Calculated properties

Task: estimate the B3LYP-D4/C-PCM result for the first transition state in the aqueous cleavage of the Si-Si bond of SiH(OH)-Si on an edge of a ten-atom cage cut from silicon and capped with H, as on a (100) face (a cluster model of silicon) by acid hydrolysis with H3O⁺ (3 further explicit waters, etchant at 1 mol/L, direct path with no adduct; at this point: Si-O forms, Si-Si breaks and H transfer).
Answer: Si(central)–Si(leaving) bond length 3.493 angstrom, imaginary frequency (absolute value) 45 cm⁻¹, interatomic distance r(Si-O) for the developing bond 1.692 angstrom and angle between the forming bond and the leaving-group bond 170 °

Q: What does DFT-r2SCAN give for an In atom (with a share of the trapped electrons; neighbours O at 2.15, 2.16, 2.26 and 2.28 Å; nearest metal In at 3.10 Å; 4.09 Å from the defect) at interstitial H (charge -1; as a hydroxyl; nearest metals In at 2.7 Å, In at 2.8 Å, Zn at 2.9 Å, In at 3.2 Å and In at 3.3 Å) in a-InGaZnO (In:Ga:Zn = 10:1:1) (remark: not checked against measurements; a learned potential made the glass; it may ionize in a larger cell; metals trap two of the electrons, and in HSE06 such forms are almost never as stable as charge +1; without the cell's charged background, about 0.2 eV higher per unit of positive charge; with the core hole its sign may differ)?
A: The In 1s XPS binding energy shift (initial-state approximation) referenced to the mean of all In sites in the defect-free film is 0.54 eV and the In 1s binding energy shift in the initial-state approximation, relative to the same atom without the defect is 0.54 eV.